[HSE06 hybrid DFT] SiO2/Si(001) (model 2), Si atom (bonded to 3 O at 1.62 to 1.64 Å and 1 Si at 2.43 Å; 1.3 Å from the defect's centre; 2.9 Å into the amorphous SiO2 from the interface) at an O vacancy (charge 0; 3.9 Å into the amorphous SiO2 from the interface) in a stack (remark: one small model of the interface): ground-state intrinsic atomic orbital charge q_IAO of Si = 1.40 e